DFT results

rock-salt SnP (Fm-3m, No. 225) was studied in HSE12s, where its computed band gap equals 0.00 eV.
Within DFT-PBEsol, Mg4SSe3 (Cm) (remark: without LO-TO splitting) is found to have a highest zone-center phonon frequency of 324 cm-1.
Ca2 Ni1 Pd1 (Fm-3m, No. 225) was studied in PET-OMat-S (machine-learned potential) (remark: without LO-TO splitting), where its highest zone-center phonon frequency equals 213 cm-1.
Cd1 Hg5 Te6 (P31m, No. 157) was studied in Stillinger-Weber (force field), where its shear modulus (Hill average) equals 15.28 GPa, its Young's modulus (Hill average) equals 40.91 GPa, its highest zone-centre vibration of the computed cell equals 186.7 cm⁻¹, its energy of mixing from CdTe and HgTe in the P63mc structure equals 0.007 meV/atom, its Poisson's ratio (Hill average) equals 0.339 and its longitudinal speed of sound in a polycrystal equals 2.852 km/s.
Within PET-OMAD-S (machine-learned potential), Pd1 Sn1 Zr1 (P6_3/mmc, No. 194) is found to have a formation energy of -0.76 eV/atom.
Ca2 F2 Na2 Se1 Te1 (P4mm, No. 99) was studied in vdW-DF, where its hole mass (harmonic mean over directions) equals 0.721 m_e.
Ba1 P1 Pt3 (P4mm, No. 99) was studied in DFT-PBEsol, where its elastic constant C33 equals 215.2 GPa, its elastic constant C44 equals 63.01 GPa, its Drude plasma energy (mean over directions) equals 4.056 eV, its Drude plasma energy (in the basal plane) equals 3.541 eV, its Drude plasma energy (along c) equals 4.926 eV and its resistivity times mean free path, ρλ (mean over directions) equals 15.08 10⁻¹⁶ Ω m².
Cs2Sn2Br3Cl2I (Amm2) was studied in WC, where its computed band gap equals 0.85 eV.